Relaxed structures from a DFT study of Co on Si's site at the 90° Shockley partial in Si (Fd-3m)

They can include metastable forms and reference structures, such as a clean host or a free molecule. Learned potentials proposed many of the starting structures, and made any amorphous part.

The defect in the dipole's cell (CoSi575, charge +1), relaxed in r2SCAN:
576
Lattice="18.8602 -18.9094 0.0129 21.0645 18.9094 -0.0214 0 0 15.3992" pbc="T T T"
Si 19.64 -16.15 0.018
Si 21.828 -15.348 0.019
Si 15.071 -12.996 0.014
Si 21.737 -12.991 0.014
Si 17.293 -12.202 0.016
Si 23.922 -12.162 0.014
Si 10.549 -9.866 0.016
Si 17.262 -9.836 0.013
Si 23.896 -9.821 0.011
Si 19.488 -9.052 0.012
Si 19.518 -6.692 0.013
Si 26.125 -6.703 0.006
Si 8.259 -5.883 0.01
Si 15.07 -5.895 0.006
Si 21.747 -5.903 0.011
Si 28.337 -5.938 0.034
Si 28.393 -3.598 0.028
Si 15.169 -3.528 0.006
Si 21.868 -3.547 0
Si 3.676 -2.758 0.019
Si 17.444 -2.755 0.006
Si 17.739 -0.406 0.014
Si 1.08 0.397 0.028
Si 19.978 0.398 -0.004
Si 20.26 2.748 0.007
Si 34.016 2.705 0.013
Si 7.339 2.793 0.001
Si 13.744 2.899 0.016
Si 29.333 3.421 0.041
Si 22.51 3.542 0.006
Si 36.226 3.549 0.003
Si 15.954 3.605 0.008
Si 29.363 5.823 0.018
Si 16.016 5.94 0.01
Si 22.618 5.901 0.004
Si 31.609 6.641 -0.002
Si 18.226 6.71 0.003
Si 24.863 6.674 0.006
Si 24.894 9.042 0.003
Si 18.249 9.056 0.005
Si 13.848 9.823 0.023
Si 20.456 9.848 -0.002
Si 27.129 9.826 0.014
Si 20.421 12.204 -0.005
Si 27.103 12.203 0.001
Si 16.022 12.941 -0.013
Si 22.63 12.993 -0.006
Si 22.532 15.353 -0.009
Si 18.09 16.135 -0.02
Si 3.347 -0.398 0.08
Si 7.629 0.429 0.071
Si 13.831 12.155 0.063
Si 30.596 -2.852 0.162
Si 13.349 0.616 0.263
Si 31.139 -0.61 0.663
Si 11.135 0.619 1.254
Si 33.341 -0.605 1.661
Si 11.721 -3.423 1.807
Si 10.577 2.87 1.76
Si 16.323 -16.146 1.94
Si 18.524 -15.345 1.943
Si 18.422 -12.988 1.939
Si 25.022 -12.961 1.924
Si 13.898 -12.254 1.938
Si 20.629 -12.198 1.937
Si 13.893 -9.862 1.93
Si 20.596 -9.843 1.934
Si 27.185 -9.823 1.91
Si 16.133 -9.061 1.94
Si 29.402 -9.098 1.929
Si 9.431 -9.043 1.942
Si 22.804 -9.044 1.937
Si 29.401 -6.781 1.943
Si 16.167 -6.685 1.942
Si 22.832 -6.694 1.935
Si 9.435 -6.637 1.93
Si 18.415 -5.907 1.939
Si 25.048 -5.913 1.93
Si 11.687 -5.823 1.87
Si 25.144 -3.563 1.93
Si 4.829 -3.536 1.949
Si 18.528 -3.544 1.938
Si 33.746 -2.895 1.928
Si 20.783 -2.753 1.927
Si 14.06 -2.698 1.911
Si 21.048 -0.401 1.913
Si 27.614 -0.431 1.877
Si 23.319 0.386 1.863
Si 37.707 0.402 1.912
Si 23.622 2.735 1.917
Si 4.074 2.76 1.934
Si 16.967 2.756 1.938
Si 32.734 3.386 1.929
Si 19.194 3.546 1.934
Si 25.916 3.479 1.911
Si 6.225 3.607 1.906
Si 12.709 3.737 1.918
Si 32.722 5.801 1.92
Si 19.297 5.901 1.93
Si 25.991 5.859 1.917
Si 12.731 6.047 1.927
Si 14.948 6.739 1.934
Si 21.522 6.695 1.928
Si 8.34 6.765 1.864
Si 28.268 9.025 1.936
Si 14.953 9.066 1.946
Si 21.555 9.056 1.927
Si 17.152 9.848 1.928
Si 23.781 9.842 1.926
Si 17.117 12.19 1.928
Si 23.755 12.209 1.923
Si 19.308 12.988 1.921
Si 25.978 13.007 1.926
Si 19.2 15.338 1.909
Si 21.388 16.142 1.911
Si 21.078 18.501 1.924
Si 31.592 -6.013 2.02
Si 27.354 -2.784 1.958
Si 7.054 -2.706 1.957
Si 14.529 -0.368 2.011
Si 4.477 0.413 2
Si 16.749 0.402 1.962
Si 30.386 2.645 2.029
Si 28.252 6.624 1.957
Si 31.576 -3.691 2.093
Si 6.791 -0.339 2.107
Si 29.809 0.34 2.319
Si 11.233 -0.339 3.463
Si 34.253 0.338 3.677
Si 9.467 3.683 3.696
Si 26.087 -9.073 3.841
Si 12.777 -9.03 3.847
Si 12.793 -6.63 3.825
Si 10.659 -2.647 3.754
Si 24.297 -0.406 3.824
Si 36.564 -0.417 3.783
Si 1.1 0.403 3.845
Si 26.513 0.366 3.772
Si 33.987 2.704 3.827
Si 13.682 2.793 3.828
Si 22.526 3.536 3.844
Si 36.211 3.532 3.835
Si 22.63 5.9 3.847
Si 9.448 6.007 3.766
Si 24.878 6.675 3.842
Si 24.912 9.054 3.844
Si 20.411 12.194 3.847
Si 27.146 12.25 3.846
Si 22.619 12.983 3.845
Si 22.509 15.34 3.84
Si 18.104 16.146 3.837
Si 19.646 -16.147 3.869
Si 21.832 -15.343 3.87
Si 15.065 -13.011 3.858
Si 21.732 -12.993 3.863
Si 17.288 -12.213 3.861
Si 23.925 -12.196 3.858
Si 10.549 -9.87 3.863
Si 23.888 -9.853 3.857
Si 17.262 -9.848 3.859
Si 19.487 -9.061 3.859
Si 19.521 -6.701 3.858
Si 26.091 -6.746 3.853
Si 28.304 -6.042 3.859
Si 15.056 -5.868 3.865
Si 21.745 -5.906 3.858
Si 8.322 -5.804 3.864
Si 28.335 -3.738 3.864
Si 21.853 -3.552 3.854
Si 34.815 -3.613 3.88
Si 15.135 -3.491 3.871
Si 8.309 -3.388 3.854
Si 3.648 -2.768 3.864
Si 24.078 -2.758 3.851
Si 17.433 -2.742 3.868
Si 3.332 -0.407 3.87
Si 17.726 -0.393 3.922
Si 13.429 0.433 3.902
Si 19.998 0.395 3.872
Si 20.274 2.746 3.855
Si 26.989 2.694 3.874
Si 7.294 2.892 3.857
Si 15.901 3.555 3.857
Si 29.358 5.82 3.914
Si 15.992 5.906 3.859
Si 31.609 6.634 3.854
Si 18.207 6.689 3.853
Si 11.64 6.774 3.853
Si 18.236 9.039 3.85
Si 11.638 9.092 3.862
Si 13.855 9.815 3.878
Si 20.444 9.837 3.851
Si 27.151 9.856 3.854
Si 13.841 12.137 3.91
Si 16.018 12.956 3.862
Si 30.463 -2.871 4.023
Si 29.325 3.421 3.977
Si 7.702 0.602 4.123
Si 29.911 -0.619 4.525
Si 9.906 0.609 5.125
Si 27.7 -0.618 5.519
Si 10.444 2.853 5.629
Si 11.711 -3.433 5.738
Si 33.414 -0.43 5.711
Si 37.695 0.395 5.703
Si 8.355 6.747 5.715
Si 21.1 18.509 5.742
Si 16.299 -16.155 5.786
Si 18.507 -15.357 5.792
Si 18.412 -12.998 5.79
Si 25.021 -12.945 5.797
Si 13.942 -12.206 5.783
Si 20.621 -12.209 5.789
Si 20.586 -9.853 5.787
Si 13.916 -9.829 5.771
Si 27.192 -9.83 5.762
Si 22.794 -9.061 5.781
Si 29.396 -9.065 5.797
Si 9.43 -9.048 5.789
Si 16.152 -9.046 5.782
Si 16.182 -6.679 5.779
Si 22.815 -6.716 5.784
Si 29.396 -6.744 5.805
Si 9.434 -6.646 5.785
Si 31.6 -6.003 5.842
Si 18.428 -5.905 5.783
Si 25.025 -5.948 5.777
Si 11.681 -5.831 5.763
Si 4.814 -3.553 5.779
Si 25.093 -3.613 5.783
Si 18.542 -3.547 5.785
Si 27.296 -2.895 5.769
Si 20.797 -2.751 5.786
Si 33.701 -2.793 5.783
Si 7.024 -2.709 5.77
Si 14.021 -2.692 5.817
Si 21.068 -0.401 5.792
Si 4.316 0.407 5.821
Si 16.59 0.408 5.845
Si 23.306 0.401 5.773
Si 4.078 2.772 5.783
Si 16.955 2.75 5.784
Si 23.602 2.75 5.782
Si 19.19 3.539 5.776
Si 25.876 3.519 5.78
Si 32.86 3.508 5.785
Si 6.235 3.629 5.801
Si 12.655 3.592 5.758
Si 12.699 5.939 5.769
Si 19.295 5.898 5.776
Si 25.976 5.888 5.78
Si 32.785 5.882 5.774
Si 14.914 6.694 5.784
Si 21.524 6.686 5.772
Si 28.23 6.661 5.809
Si 14.937 9.032 5.798
Si 21.555 9.047 5.772
Si 28.259 9.048 5.787
Si 17.143 9.817 5.777
Si 23.782 9.83 5.771
Si 17.119 12.158 5.773
Si 23.75 12.196 5.767
Si 19.304 12.987 5.771
Si 25.971 12.992 5.769
Si 19.204 15.343 5.768
Si 21.394 16.145 5.768
Si 31.578 -3.682 5.893
Si 6.525 -0.374 5.883
Si 14.266 -0.33 5.946
Si 30.637 2.679 5.885
Si 31.231 0.372 6.169
Si 9.813 -0.372 7.31
Si 26.779 0.326 7.529
Si 10.408 -2.68 7.596
Si 24.46 -0.41 7.643
Si 34.517 0.37 7.6
Si 9.464 3.678 7.588
Si 9.44 6.002 7.643
Si 19.641 -16.149 7.718
Si 21.829 -15.348 7.719
Si 15.072 -12.995 7.714
Si 21.738 -12.99 7.714
Si 17.294 -12.201 7.717
Si 23.922 -12.161 7.712
Si 10.55 -9.864 7.716
Si 17.263 -9.835 7.713
Si 23.898 -9.819 7.709
Si 12.786 -9.051 7.697
Si 19.49 -9.051 7.713
Si 26.105 -9.038 7.686
Si 12.814 -6.665 7.675
Si 19.521 -6.69 7.714
Si 26.127 -6.699 7.701
Si 8.259 -5.884 7.709
Si 15.071 -5.894 7.705
Si 21.75 -5.901 7.711
Si 28.337 -5.929 7.725
Si 28.393 -3.588 7.742
Si 34.787 -3.634 7.692
Si 8.184 -3.51 7.698
Si 15.17 -3.527 7.704
Si 21.87 -3.544 7.721
Si 3.677 -2.758 7.719
Si 17.445 -2.755 7.705
Si 24.114 -2.75 7.712
Si 17.74 -0.405 7.713
Si 36.725 -0.411 7.662
Si 1.081 0.397 7.728
Si 19.978 0.399 7.695
Si 20.26 2.748 7.706
Si 27.032 2.69 7.671
Si 34.018 2.706 7.712
Si 7.339 2.793 7.702
Si 13.744 2.898 7.717
Si 29.338 3.428 7.745
Si 22.51 3.542 7.706
Si 36.227 3.55 7.704
Si 15.954 3.606 7.707
Si 29.364 5.827 7.722
Si 16.016 5.941 7.709
Si 22.618 5.901 7.703
Si 31.611 6.644 7.698
Si 18.227 6.71 7.702
Si 24.863 6.674 7.706
Si 11.639 6.755 7.691
Si 24.894 9.042 7.702
Si 11.636 9.084 7.702
Si 18.249 9.056 7.704
Si 13.849 9.82 7.724
Si 20.457 9.848 7.697
Si 27.128 9.827 7.713
Si 13.831 12.149 7.749
Si 20.422 12.203 7.695
Si 27.103 12.204 7.7
Si 16.02 12.942 7.689
Si 22.63 12.993 7.694
Si 22.533 15.353 7.692
Si 18.09 16.134 7.694
Si 3.347 -0.398 7.78
Si 7.629 0.429 7.771
Si 30.601 -2.855 7.853
Si 13.349 0.616 7.963
Si 31.139 -0.611 8.352
Si 11.135 0.618 8.955
Si 33.337 -0.603 9.36
Si 11.72 -3.423 9.506
Si 10.578 2.87 9.46
Si 16.325 -16.145 9.641
Si 18.526 -15.343 9.644
Si 18.423 -12.987 9.639
Si 25.024 -12.955 9.624
Si 13.898 -12.254 9.637
Si 20.631 -12.197 9.637
Si 13.893 -9.862 9.63
Si 20.598 -9.841 9.635
Si 27.186 -9.814 9.608
Si 16.133 -9.061 9.639
Si 29.391 -9.067 9.644
Si 9.431 -9.042 9.642
Si 22.807 -9.041 9.635
Si 16.166 -6.685 9.641
Si 22.834 -6.693 9.636
Si 9.435 -6.637 9.63
Si 18.414 -5.907 9.638
Si 25.051 -5.912 9.626
Si 11.687 -5.823 9.569
Si 4.831 -3.535 9.648
Si 18.52 -3.543 9.641
Si 33.72 -2.894 9.641
Si 20.772 -2.751 9.632
Si 14.058 -2.699 9.608
Si 21.046 -0.4 9.613
Si 27.622 -0.419 9.587
Si 23.318 0.389 9.564
Si 37.709 0.404 9.612
Si 23.621 2.738 9.619
Si 4.076 2.763 9.633
Si 16.967 2.756 9.637
Si 32.738 3.386 9.629
Si 19.193 3.546 9.633
Si 25.915 3.485 9.615
Si 6.227 3.611 9.605
Si 12.711 3.734 9.622
Si 32.722 5.802 9.62
Si 19.298 5.901 9.628
Si 25.99 5.864 9.62
Si 12.734 6.042 9.632
Si 14.95 6.738 9.635
Si 21.522 6.696 9.627
Si 8.342 6.771 9.564
Si 28.267 9.028 9.636
Si 14.955 9.065 9.645
Si 21.556 9.056 9.626
Si 17.154 9.846 9.628
Si 23.781 9.844 9.624
Si 17.118 12.189 9.626
Si 23.755 12.209 9.622
Si 19.31 12.988 9.621
Si 25.979 13.008 9.626
Si 19.206 15.338 9.613
Si 21.393 16.143 9.615
Si 21.081 18.503 9.625
Si 29.39 -6.729 9.654
Si 31.6 -6.03 9.714
Si 25.166 -3.569 9.66
Si 27.394 -2.784 9.697
Si 7.056 -2.706 9.656
Si 14.529 -0.37 9.71
Si 4.478 0.415 9.7
Si 16.748 0.402 9.661
Si 30.391 2.644 9.732
Si 28.251 6.627 9.658
Si 31.537 -3.718 9.788
Si 6.791 -0.339 9.806
Si 29.817 0.335 10.018
Si 11.234 -0.34 11.162
Si 34.252 0.338 11.374
Si 9.468 3.685 11.395
Si 12.776 -9.032 11.547
Si 26.111 -9.044 11.54
Si 12.792 -6.631 11.525
Co 28.312 -3.668 11.543
Si 10.659 -2.647 11.454
Si 24.291 -0.408 11.524
Si 36.564 -0.416 11.481
Si 1.104 0.407 11.545
Si 26.508 0.364 11.472
Si 33.988 2.704 11.527
Si 13.684 2.787 11.528
Si 22.524 3.539 11.544
Si 36.212 3.532 11.535
Si 22.629 5.903 11.547
Si 9.449 6.011 11.465
Si 24.876 6.68 11.543
Si 18.238 9.038 11.55
Si 24.911 9.057 11.544
Si 20.413 12.193 11.546
Si 27.146 12.251 11.546
Si 22.62 12.984 11.545
Si 22.515 15.341 11.539
Si 18.101 16.147 11.534
Si 19.651 -16.141 11.568
Si 21.837 -15.336 11.57
Si 15.064 -13.011 11.558
Si 21.74 -12.982 11.562
Si 17.288 -12.213 11.561
Si 23.935 -12.18 11.558
Si 10.548 -9.871 11.563
Si 17.261 -9.848 11.559
Si 23.902 -9.83 11.557
Si 19.487 -9.061 11.559
Si 19.52 -6.701 11.558
Si 26.117 -6.698 11.555
Si 15.054 -5.869 11.564
Si 21.745 -5.906 11.558
Si 28.318 -5.878 11.573
Si 8.322 -5.804 11.563
Si 21.848 -3.552 11.554
Si 34.808 -3.616 11.576
Si 15.129 -3.491 11.57
Si 8.309 -3.388 11.554
Si 3.652 -2.766 11.564
Si 24.074 -2.761 11.555
Si 17.424 -2.742 11.567
Si 3.334 -0.405 11.57
Si 17.724 -0.393 11.622
Si 13.43 0.429 11.601
Si 19.995 0.397 11.572
Si 20.272 2.748 11.554
Si 26.989 2.694 11.576
Si 7.294 2.895 11.556
Si 15.902 3.554 11.557
Si 29.356 5.821 11.613
Si 15.993 5.906 11.559
Si 31.608 6.632 11.553
Si 18.209 6.688 11.552
Si 11.64 6.778 11.552
Si 11.637 9.101 11.559
Si 13.859 9.813 11.578
Si 20.446 9.837 11.551
Si 27.15 9.858 11.554
Si 13.846 12.134 11.609
Si 16.022 12.953 11.561
Si 30.368 -2.944 11.724
Si 29.323 3.42 11.675
Si 7.703 0.604 11.823
Si 29.892 -0.656 12.21
Si 9.907 0.609 12.823
Si 27.682 -0.655 13.195
Si 10.445 2.853 13.328
Si 11.71 -3.433 13.439
Si 27.342 -2.962 13.413
Si 33.412 -0.431 13.407
Si 37.695 0.396 13.402
Si 8.356 6.752 13.414
Si 21.101 18.511 13.44
Si 16.3 -16.155 13.485
Si 18.508 -15.357 13.491
Si 18.412 -12.998 13.489
Si 25.023 -12.94 13.496
Si 13.937 -12.212 13.483
Si 20.621 -12.209 13.489
Si 20.585 -9.855 13.486
Si 13.912 -9.834 13.47
Si 27.193 -9.822 13.462
Si 22.793 -9.064 13.482
Si 9.429 -9.048 13.489
Si 16.148 -9.05 13.482
Si 29.39 -9.045 13.48
Si 16.179 -6.681 13.479
Si 22.808 -6.722 13.484
Si 29.396 -6.706 13.504
Si 9.433 -6.646 13.485
Si 25.019 -5.96 13.481
Si 31.608 -6.009 13.542
Si 18.424 -5.906 13.482
Si 11.681 -5.831 13.463
Si 4.816 -3.552 13.479
Si 25.108 -3.635 13.459
Si 18.533 -3.548 13.481
Si 20.784 -2.751 13.481
Si 33.687 -2.79 13.466
Si 7.026 -2.708 13.47
Si 14.019 -2.693 13.519
Si 21.063 -0.402 13.49
Si 4.318 0.409 13.521
Si 16.59 0.408 13.545
Si 23.301 0.402 13.471
Si 16.955 2.75 13.484
Si 4.08 2.774 13.482
Si 23.599 2.751 13.48
Si 19.189 3.539 13.476
Si 25.874 3.522 13.479
Si 32.854 3.494 13.484
Si 6.236 3.633 13.5
Si 12.657 3.588 13.454
Si 12.702 5.935 13.461
Si 19.296 5.898 13.476
Si 25.974 5.89 13.478
Si 32.779 5.872 13.474
Si 14.916 6.694 13.484
Si 21.524 6.687 13.473
Si 28.229 6.661 13.508
Si 14.939 9.033 13.499
Si 21.556 9.047 13.473
Si 28.258 9.048 13.486
Si 17.145 9.815 13.476
Si 23.781 9.831 13.471
Si 17.122 12.156 13.472
Si 23.751 12.197 13.467
Si 19.306 12.987 13.469
Si 25.972 12.992 13.469
Si 19.208 15.344 13.462
Si 21.398 16.147 13.464
Si 31.556 -3.69 13.602
Si 6.526 -0.373 13.583
Si 14.266 -0.332 13.647
Si 30.625 2.66 13.578
Si 31.221 0.34 13.862
Si 9.813 -0.371 15.009
Si 26.77 0.31 15.228
Si 10.408 -2.68 15.297
Si 24.452 -0.415 15.336
Si 34.514 0.371 15.298
Si 9.464 3.678 15.286
Si 9.44 6.002 15.341
Si 12.785 -9.053 15.397
Si 26.104 -9.041 15.389
Si 12.814 -6.667 15.375
Si 34.788 -3.636 15.377
Si 8.184 -3.509 15.398
Si 24.112 -2.756 15.394
Si 36.723 -0.41 15.359
Si 27.028 2.68 15.357
Si 11.64 6.753 15.376
Si 11.638 9.081 15.385
